Simulation summary

Q: What does HSE06 hybrid DFT give for P substituting for S (site 1 of 2) in Ge5S2SeTe2 [Cm] (10% P)?
A: The calculated occupied-unoccupied gap is 0.000 eV.

Task: estimate the vdW-DF2 result for neutral antimony on the arsenic site (SbAs) (site 3 of 4) in Ga4BAs4Sb [No. 160] (calculated in a cell of 40 atoms).
Answer: calculated occupied-unoccupied gap 0.000 eV

Task: estimate the r2SCAN meta-GGA result for an iodine atom occupying a tellurium lattice site (ITe) in PdSrTe [No. 194] (1 of 18 replaced).
Answer: calculated occupied-unoccupied gap 0.000 eV

Q: What does PBEsol+D3(BJ) give for S substituting for Te (site 4 of 5) in Cd3Hg3SeTe5 [Cm] (10% S)?
A: The calculated occupied-unoccupied gap is 0.000 eV.

Task: estimate the DD-r2SCANH result for a neutral vacancy on the cadmium sublattice (VCd) in Zn5CdMg2O8 [No. 156] (calculated in a cell of 64 atoms).
Answer: calculated occupied-unoccupied gap 0.000 eV, net spin magnetic moment per cell 2 Bohr magnetons and highest spin magnetic moment among all atomic sites 0.783 Bohr magnetons

Task: estimate the MS-B86bl result for neutral arsenic on the tin site (AsSn) in SnPbK2As2 [No. 156] (calculated in a cell of 24 atoms) (remark: doubtful: the moment doesn't fit the electron count, so bands are partly filled on this k-mesh).
Answer: calculated occupied-unoccupied gap 0.000 eV

Q: What does rev-vdW-DF2 give for Hf5S6Se2Te2 [No. 8]?
A: The calculated occupied-unoccupied gap is 0.040 eV.

Q: What does HSE06 hybrid DFT give for a neutral vacancy on the bismuth sublattice (VBi) (site 4 of 4) in GeBi4S7 [No. 8] (calculated in a cell of 36 atoms)?
A: The calculated occupied-unoccupied gap is 0.703 eV, the net spin magnetic moment per cell is 1 Bohr magnetons and the highest spin magnetic moment among all atomic sites is 0.204 Bohr magnetons.

Task: estimate the r2SCAN meta-GGA result for a titanium atom occupying a rhodium lattice site (TiRh) in RhRb3F6 [No. 2] (1 of 4 replaced).
Answer: calculated occupied-unoccupied gap 0.705 eV

Q: What does DFT (PBEsol) give for a neutral vacancy on the gallium sublattice (VGa) (site 1 of 4) in Ga4B3As7 [No. 8] (calculated in a cell of 42 atoms)?
A: The calculated occupied-unoccupied gap is 0.000 eV.

Q: What does HSE06 hybrid DFT give for an arsenic atom occupying a tellurium lattice site (AsTe) (next to 3 Hf) in a sheet of ordered Hf0.75Ti0.25Te2 (1 of 24 replaced)?
A: The calculated occupied-unoccupied gap is 0.000 eV.

Task: estimate the HSE06 hybrid DFT result for a bismuth atom occupying a zinc lattice site (BiZn) in ZnInLaTe3 [No. 63] (1 of 6 replaced).
Answer: calculated occupied-unoccupied gap 0.000 eV

Q: What does HSE06 hybrid DFT give for a calcium atom occupying a molybdenum lattice site (CaMo) in beta-MoSi2 [No. 180] (1 of 9 replaced)?
A: The calculated occupied-unoccupied gap is 0.000 eV.

Q: What does DD-PBE0 give for a rhenium atom occupying a magnesium lattice site (ReMg) in MgSiO3 post-perovskite (16.7% Re doping)?
A: The calculated occupied-unoccupied gap is 3.711 eV, the net spin magnetic moment per cell is 1 Bohr magnetons and the highest spin magnetic moment among all atomic sites is 0.611 Bohr magnetons.

Q: What does DFT-LDA give for a neutral vacancy on the sulfur sublattice (VS) in a sheet of Hf3S2SeTe3 (calculated in a cell of 36 atoms)?
A: The calculated occupied-unoccupied gap is 0.000 eV.

Q: What does N12 give for an iron atom occupying a niobium lattice site (FeNb) in NbTe4 [No. 15] (1 of 6 replaced) (remark: doubtful: the moment doesn't fit the electron count, so bands are partly filled on this k-mesh)?
A: The calculated occupied-unoccupied gap is 0.000 eV.